Compound  Symmetry  Case  Theory  Remark  Net spin moment of the cell [μB]  Largest spin moment on one atom [μB]
Mg2SiO4  Cmc21  Mn substituting for Mg (6-fold site), 1 in 12  r2SCAN meta-GGA  -  5  4.208
BaO6PbZr2  Cm, #8  point defect N_O (site 2 of 4), 1-in-24 replacement  r2SCAN+rVV10  -  1  0.696
barytocalcite BaC2CaO6  -  point defect P_O (site 4 of 4), 1-in-24 replacement  DFT (PBEsol)  doubtful: the cell isn't fully relaxed  1  0.221
Ga2Se2Te  I41md  Sb substituting for Te, 1 in 6  r2SCAN+D4  -  1  0.373